Calculated properties

Sr2Fe3O4Cl2 in I4/mmm | r2SCAN+U | highest magnetic moment on any atom 3.42 Bohr magnetons
Ca2FeO3Cl in P4/nmm | PBEsol+DMFT at 600 K | magnetic-ion contribution to the states at the poorer edge of that gap 57 %
Fr2LiIr(CN)6 in Fm-3m | r2SCAN+rVV10 | formation energy per atom -0.32 eV/atom
TaReSb (tantalum rhenium antimonide) in F-43m | PBE | formation energy per atom 0.20 eV/atom
Cu2NiO4 in C2/c | r2SCAN+U | density 6.11 g cm⁻³ | energy relative to the most stable decomposition products 70 meV per atom
Mg-Ag-Sn compound MgAg2Sn in I4/mmm | PBE | formation energy per atom -0.11 eV/atom
Zr2Sb (zirconium antimonide) in I4/mmm | PBE | net spin moment 0.00 μ_B/atom
CdTeF6 in R-3 | r2SCAN | formation energy per atom -2.22 eV/atom
ordered K0.5Li0.5LuO2 in Amm2 | r2SCANh | computed band gap 4.66 eV
La-Zr-Zn compound La2ZrZn9 in R3m | r2SCAN | density 7.20 g cm⁻³ | energy relative to the most stable decomposition products 78 meV per atom | atomisation energy per atom 2.53 eV/atom | total DOS at the Fermi energy 0.55 per eV per atom
RbPF6 in P6_3mc | an optimally tuned hybrid (PBE-based, with a spin-orbit correction) | computed optimally tuned hybrid-functional separation between the lowest direct gap and the fundamental gap 0.00 eV
CuMnO3 in Cm | r2SCAN | net spin moment 0.40 μ_B/atom